compound	space group	method	mean interlayer d-spacing [angstrom]
PtPd3Se8	C2/m	r2SCAN+D3(BJ)	4.933
InSeF	C2/m	HSE06+D3	5.790
Ga4TeS3	Cm	HSE06+D3	8.341
CdGeBr4	C2/m	r2SCAN+rVV10	6.307
TiSn4S8Se2	C2/m	r2SCAN+D3(BJ)	5.976